Simulation summary

At the DFT-PBEsol level, TaFeGe [Pnma] shows a formation energy of -0.4 eV per atom.

According to DFT-HSE06, orthorhombic GaNi₂O₄ [Imma] has a formation energy of -1.5 eV per atom.

According to DFT-r2SCAN, hexagonal Mg₃Ca₄H₁₄ [P6̄2m] has a formation energy of -0.5 eV per atom.

At the r²SCAN+rVV10 level, tetragonal In₂Ti₅Sb [I4/mcm] shows a formation energy of -0.3 eV per atom.